First-principles data

La2YLuO6 (Pm); PBE; formation energy: -3.48 eV per atom